Computed values

With hybrid DFT (HSE06), we obtain for Ba6SSe3Te2 in No. 12 a shortest Ba–neighbor distance in the first coordination shell of 3.274 Å and a maximum first-shell Ba–neighbour separation r_max of 3.466 Å.
With hybrid DFT (HSE06), we obtain for Ba2ZnO3 in Immm (+2% uniaxial strain along [100]) (remark: doubtful: two programs disagree under PBEsol) a shortest Ba–neighbor distance in the first coordination shell of 2.671 Å.